MgMo4Ir5 (110) in P4/mmm, film thickness 7.8 Å by GGA-PBEsol => work function 4.7 eV
LaNiSb (11-20) in P63/mmc, film thickness 10.9 Å by MS-PBEl => work function 3.5 eV
TaNbSi (110) in Fmmm, film thickness 4.4 Å by GGA-PBEsol => work function 4.0 eV
NbRh (010) in P21/m, film thickness 11.4 Å by optPBE-vdW => work function 4.7 eV
CaPd2InGa, (100) film, ~9 Å thick, indexed on the ordered crystal's axes, outermost Ga replaced by Sn by r²SCAN => work function 4.0 eV
Cu7Al3 in C2/m, (100) surface, 19.2 Å film by r²SCAN => work function 4.3 eV
Sc2InS (11-20) in R3m, film thickness 8.8 Å by r²SCAN => work function 2.9 eV
Ir2In3 (0001) in P-3m1, film thickness 11.0 Å by HISS => work function 4.5 eV
Ti3Cu2 (110) in I4/mmm, film thickness 4.3 Å by r²SCAN => work function 4.4 eV
HfMnIr2 (110) in Fm-3m, film thickness 8.9 Å by r2SCAN+rVV10 => work function 4.6 eV
La5NS4 (110) in I4/mmm, film thickness 8.6 Å by WC => work function 2.2 eV
YMnPdSi2 (100) in I-4m2, film thickness 8.0 Å by optPBE-vdW => work function 4.4 eV